DFT results

At the rev-vdW-DF2 level, Hf2ZrTaSe8 (C2/m) (remark: doubtful: it includes the strain energy of another functional's geometry) shows a formation energy of -1.23 eV atom⁻¹.